Computed values

Within DFT-HSE06, Ni5(PO4)2(P2O7)2 [P21/c] is found to have a calculated E_g of 0.78 eV. Within DFT-r2SCAN, LaMg2Zn2Ga2 [R-3m] is found to have a calculated E_g of 0.00 eV. Mn₄La₃BaO₁₂ [Im3̄m, No. 229] was studied in DFT-HSE06, where its calculated E_g equals 0.00 eV. Al₂B₂₄C [Pnn2, No. 34] was studied in DFT-HSE06, where its calculated E_g equals 0.00 eV. Sr2ZnN2 [I4/mmm] was studied in DFT-HSE06, where its calculated E_g equals 1.67 eV. PbPa2O7 [R-3m] was studied in DFT-HSE06, where its calculated E_g equals 1.87 eV. Within DFT-HSE06, NpSe₄Br₆ [P1̄, No. 2] is found to have a calculated E_g of 1.22 eV. Within DFT-HSE06, BaSrAuBi [F-43m] is found to have a calculated E_g of 0.70 eV.